Simulation summary

* alpha-quartz SiO2 [P3221, No. 154], Zn incorporated on the Si sublattice, charge -1, spin 1/2, about C2 symmetry, nucleus: O with 2 Si at 1.61 to 1.63 Å, 2.56 Å from the atom with the most spin, mean of 2 alike: r2SCAN on HSE06 geometries quadrupole coupling eQVzz/h of ¹⁷O -4.77 MHz, net spin on the atom (in its Voronoi cell) 0.008 electrons
* m-HfO2, W incorporated on the Hf sublattice, charge -1, spin 3/2, about C1 symmetry, nucleus: O with 3 Hf at 2.07 to 2.13 Å and 1 W at 2.72 Å, 2.72 Å from the atom with the most spin: r2SCAN on HSE06 geometries quadrupole coupling eQVzz/h of ¹⁷O 1.63 MHz, net spin on the atom (in its Voronoi cell) 0.061 electrons
* α-Al2O3, Ga incorporated on the Al sublattice, charge -1, spin 1/2, about C3 symmetry, nucleus: O with 4 Al at 1.82 to 2.03 Å, 4.2 Å from the atom with the most spin, mean of 3 alike: HSE06 (remark: this charge is never the stable one; the sign means little, as η is near 1) quadrupole coupling eQVzz/h of ¹⁷O 2.17 MHz, field-gradient asymmetry η 0.92